{"formula": "c-Si", "case": "Ge–Zn complex (GeSi–ZnSi), charge 0, spin 1, about Cs symmetry, nucleus: Si with 4 Si at 2.36 to 2.37 Å, 6.68 Å from the atom with the most spin, mean of 2 alike", "xc": "HSE", "remark": "the ground state is unsure; the isotropic part lacks core polarization", "principal ²⁹Si hyperfine value (smallest in size) [MHz]": -3.19, "principal ²⁹Si hyperfine value (middle in size) [MHz]": -3.36, "principal ²⁹Si hyperfine value (largest in size) [MHz]": -10.4}
{"formula": "4H-SiC", "case": "P–H complex (P(C)–H(i)), 4H polytype, charge +1, spin 1/2, on the hexagonal site of C, about Cs symmetry, nucleus: Si with 3 C at 1.85 Å and 1 P at 2.15 Å, 2.48 Å from the atom with the most spin, mean of 2 alike", "xc": "HSE", "remark": "this charge is never the stable one; the isotropic part lacks core polarization", "principal ²⁹Si hyperfine value (smallest in size) [MHz]": -23.0, "principal ²⁹Si hyperfine value (middle in size) [MHz]": -23.2, "principal ²⁹Si hyperfine value (largest in size) [MHz]": -32.3}